DFT results

YBiRu2O7 in Imma | DFT-HSE06 | computed VBM–CBM gap 1.42 eV
C₄H₁₀N₂S in P2₁/c | DFT-HSE06 | computed VBM–CBM gap 5.04 eV
SrCeCuSe₂S in Cmcm | DFT-HSE06 | computed VBM–CBM gap 2.01 eV
Ti₄AsPN₂ in P6̄m2 | DFT-r2SCAN | computed VBM–CBM gap 0.00 eV
Ac(CN₂)F in Cmcm | DFT-HSE06 | computed VBM–CBM gap 4.39 eV
TlVBr₂F in P4/mmm | DFT-HSE06 | computed VBM–CBM gap 2.06 eV
KNaCuP2O7 in P21/c | DFT-HSE06 | computed VBM–CBM gap 4.36 eV
PdCrO4 in I41md | DFT-HSE06 | computed VBM–CBM gap 0.68 eV
CuMn₃Cr₂(PO₄)₆ in P1 | r²SCAN+U | computed VBM–CBM gap 0.00 eV
Ba₂MgSnSe₅ in Cmc2₁ | DFT-HSE06 | computed VBM–CBM gap 0.74 eV
NaTlSe in Pnma | DFT-HSE06 | computed VBM–CBM gap 1.63 eV
VS₂Br₂ in C2/m | r²SCAN+rVV10 | computed VBM–CBM gap 1.42 eV